Calculated properties

Dy2O3 (Ia-3), Ru on Dy's site, on the 8a site with 6 O neighbours at a mean 2.28 Å by r2SCAN (remark: the spin is unsure) → unpaired electrons outside 4f shells (charge +4) 1, unpaired electrons outside 4f shells (charge +3) 2, unpaired electrons outside 4f shells (charge +2) 3, unpaired electrons outside 4f shells (charge +1) 2, unpaired electrons outside 4f shells (charge 0) 1, unpaired electrons outside 4f shells (charge -1) 0.0